Calculated properties

Task: estimate the r2SCANh result for Ba2TiReO6 (P4/mmm).
Answer: formation energy -2.90 eV per atom

Q: What does GGA-PBE give for CsAgCl4 (C2/c)?
A: The formation energy is -0.95 eV per atom.

Q: What does r2SCAN+U give for NaFeCrO4 (Pc)?
A: The formation energy is -1.87 eV per atom.

Q: What does DFT-LDA give for YNi2B2 (I4/mmm)?
A: The formation energy is -0.51 eV per atom.